Simulation summary

DFT (PBEsol) predicts that SnHfO4 [Cm] has a total (electronic + ionic) dielectric constant of 11.
SevenNet-0 (machine-learned potential) predicts that Zr2NTe [P4/mmm] has a bulk elastic modulus of 143 GPa.
r2SCAN+D3(BJ) predicts that ZnMgO2 [P-4m2] has a cell volume per atom of 12 Å³ per atom.
DFT (PBEsol) predicts that SiGe [R-3m] (lattice fixed to that of SiSn) has an elastic stiffness constant C44 of 36.57 GPa.
r2SCAN+rVV10 gives Mo2WS6 [P3m1] a calculated minimum direct energy gap of 1.614 eV.
PET-MAD-S 1.6 (machine-learned potential) gives Ge2BiSbTe5 [Cm] (+1.6% biaxial strain in the (001) plane, other dimensions held) an E_strain of 3.855 meV/atom and a direction-averaged in-plane stress σ_ip (positive for tension) of 1.155 GPa.
PBE0@PBE gives MgCdTe2 [P3m1] a calculated minimum direct energy gap of 2.644 eV.
DFT (PBEsol) predicts that V3NbO8 [C222] has a cell volume per atom of 11 Å³ per atom.